{"compound": "the reaction CF3C(O)O* → CF2C(O)O* + F* on Ru(0001)", "method": "rev-vdW-DF2", "C-F distance in the transition state (breaking bond) [Å]": 1.95, "magnitude of the transition state's imaginary frequency (rigid slab) [cm-1]": 307, "net Bader charge on the adsorbate in the transition state [e]": -0.96, "zero-point correction to the forward barrier [eV]": -0.08}